DFT results

compound	space group	functional	cell volume per atom [Å³ per atom]
C₁₆H₁₄N₂O₃	No. 2	r²SCAN+rVV10	9.9